DFT results

a 4-atom Ni cluster on β-Si3N4(10-10) with 4.5 NH2 and 4.5 NH per nm², lowest form found, unreacted with the surface / rev-vdW-DF2 (remark: the same calculation in r2SCAN+rVV10 missed its lab check; an atom lies within the surface; rests on an intact structure that is metastable against reacting with the surface) / energy to split into adsorbed clusters of 2 and 2 atoms: 2.20 eV
4-atom Co nanocluster on a bare rutile TiO2(110) support, lowest total energy among the structures sampled, no cluster-surface reaction / r2SCAN+rVV10 (remark: this method missed its lab check; includes a change of depth between the clusters; depends on the slab's thickness) / energy to split into adsorbed clusters of 2 and 2 atoms: -0.03 eV